CdHg₅S₃Se₃ in Pm, no. 6 / PBE / density 7.012 g/cm³ / mean distance to the nearest neighbour 2.623 Å / lattice constant a 7.491 Å / lattice constant b 4.325 Å / lattice constant c 10.59 Å / β of the conventional cell 90.09 °